First-principles data

Tc–Sb pair (neutral atoms, isolated), lowest electronic state found, relative to the separate atoms by scalar-relativistic CCSD(T) (remark: not checked against measurements) -> interaction energy (1.1 Å apart) 166.4 eV, interaction energy (1.2 Å apart) 110.1 eV, interaction energy (1.3 Å apart) 72.67 eV, interaction energy (1.6 Å apart) 20.01 eV, interaction energy (1.8 Å apart) 6.680 eV, interaction energy (2 Å apart) 1.010 eV
monoclinic hafnium(IV) oxide [P2$_1$/c], H$_{\mathrm{i}}$-N$_{\mathrm{i}}$ associate, in its lowest form at each charge by DD-r2SCAN (remark: the pair may not be bound; not checked against measurements) -> transition level above valence band (+3/+2) 2.32 eV, pressure coefficient of the transition level's height above the valence band (+3/+2) -12 meV/GPa, pressure coefficient of the transition level's depth below the conduction band (+3/+2) 20 meV/GPa
diamond cubic Si [Fd-3m], Cu on Si's site, charge 0, spin 1/2, about Cs symmetry, nucleus: Cu with 4 Si at 2.28 to 2.37 Å, part of the defect, 2.37 Å from the atom with the most spin by hybrid DFT (HSE06) (remark: transition-metal guests' couplings missed their lab check; not the lowest state that a search found; not HSE06's ground state; may be spin-contaminated; sensitive to the k-mesh; rough, as it's sensitive to the k-mesh; the orbital term is left out, and may be large) -> axial ⁶³Cu hyperfine coupling b (A∥ = a + 2b) -92.0 MHz
gas-phase reaction AlCl3(py) → AlCl3 + pyridine, py: pyridine by a collision-limit estimate on CCSD(T)//PBE0-D3(BJ) (remark: not checked against measurements) -> log10 of an upper bound on the high-pressure rate constant in s⁻¹ (200 °C) -0.7, log10 of an upper bound on the high-pressure rate constant in s⁻¹ (300 °C) 2.6, log10 of an upper bound on the high-pressure rate constant in s⁻¹ (400 °C) 4.9
H-transfer step from adsorbed CH$_2$C(O)CHNCH$_2$O to the Cu(111) surface, CH$_2$C(O)CHNCH$_2$O* → CH$_2$C(O)CHNCHO* + H* by RPBE//rev-vdW-DF2 (remark: not checked against measurements) -> reaction energy (each species adsorbed separately) 0.18 eV
clean Mo(110), one impact of a neutral 25 eV Ar atom, incident along the normal, aimed at a point 0.1 Å from the middle of the widest gap between the top atoms, on a line that passes 1.56 Å from Mo at the top and 1.72 Å from Mo at the top, slab at 0 K, depths below the host's highest atom, negative above it by r2SCAN molecular dynamics (remark: one trajectory, not a mean) -> distance from the projectile to its nearest atom (at 48.8 fs) 1.95 Å, distance from the projectile to its nearest atom (at 116.5 fs) 2.93 Å, distance from the projectile to its nearest atom (at 137.1 fs) 3.20 Å, distance from the projectile to its nearest atom (at 156.3 fs) 3.55 Å, distance from the projectile to its nearest atom (at 193.9 fs) 4.39 Å
OH-terminated amorphous SiO$_2$ (4.1 OH nm⁻²), reaction O-H* + Ru(tmm)(CO)3 → O-Ru(CO)3(tmm·H)* (Ru(tmm)(CO)3 = tricarbonyl(trimethylenemethane)ruthenium) at a full inhibitor layer of butanoic acid (bound by nPrCOOH + OH* → C4H7O2* + H2O; 3.4 per nm²), 1.45 nm² cell, gas at 10 Pa by transition-state theory on HSE06-D3(BJ)//r2SCAN+rVV10 (remark: not checked against measurements; an unconfirmed saddle; one patch of a glass that a learned potential made; the slab has a lower form; with estimated vibrations) -> log10 of the rate constant of the reaction from the adsorbed state in s⁻¹ (250 °C) -6.8
β-trisilicon tetranitride, Si$_{\mathrm{N}}$ center, charge -1, on the N site with 3 Si at 1.73 to 1.74 Å, atom: N with 3 Si at 1.69 to 1.77 Å, 2.8 Å from the defect by r2SCAN ΔSCF (remark: such values missed their lab check) -> core-level N 1s binding-energy shift (relative to the same site in the perfect crystal) -1.10 eV, core-level N 1s binding-energy shift (relative to the mean over N's sites in the perfect crystal) -1.00 eV, initial-state part of the N 1s shift (relative to the same site in the perfect crystal) -0.90 eV, final-state (screening) part of the N 1s shift (relative to the same site in the perfect crystal) -0.20 eV
amorphous In-Ga-Zn oxide (In:Ga:Zn = 1:2:1), O atom (bonded to 1 Ga and 2 Zn at 1.87 to 1.94 Å), defect-free, quenched sample 4 by DFT (r2SCAN) (remark: such values missed their lab check; a learned potential made the glass) -> quadrupole coupling C_Q of ¹⁷O 3.26 MHz, field-gradient asymmetry η 0.54
amorphous SiO$_2$ sandwiched between TaN(001) electrodes with 4.0 additional O atoms/nm², O atom (bonded to 2 Si at 1.61 to 1.63 Å with an angle of 146°; 5.3 Å into the amorphous SiO2 from the electrode's outer plane) in a stack by PBEsol ΔSCF on r2SCAN geometries (remark: atoms' shifts narrowly missed their lab check; one small model of the interface; the shift's zero is unsure by a few tenths of an eV) -> core-level O 1s binding-energy shift (relative to the mean line 3 to 5.5 Å from the metal in the amorphous SiO2) 0.18 eV, initial-state part of the O 1s shift (relative to the mean line 3 to 5.5 Å from the metal in the amorphous SiO2) 0.13 eV, final-state (screening) part of the O 1s shift (relative to the mean line 3 to 5.5 Å from the metal in the amorphous SiO2) 0.05 eV
amorphous In-Ga-Zn oxide (In:Ga:Zn = 2:2:1), O atom (of a hydroxyl; neighbours Zn at 1.99 Å (which has 4 O), In at 2.16 Å (6 O), In at 2.51 Å (6 O); H at 0.971 Å; 0.97 Å from the defect) at interstitial H (charge +1; as a hydroxyl; nearest metals Zn at 2.3 Å, In at 2.5 Å, Zn at 2.6 Å, In at 2.6 Å and In at 2.8 Å) by r2SCAN with a full core hole (remark: such values missed their lab check; a learned potential made the glass) -> shift of the onset of the O K-edge absorption (relative to the same atom without the defect) 2.05 eV, shift of the centroid of the O K-edge absorption (relative to the same atom without the defect) 0.96 eV
a-InGaZnO (In:Ga:Zn = 1:1:4), Zn atom (bonded to 4 O at 1.98 to 2.08 Å), defect-free, quenched sample 1 by HSE06 on r2SCAN geometries (remark: such values missed their lab check; a learned potential made the glass) -> quadrupole coupling C_Q of ⁶⁷Zn 36.5 MHz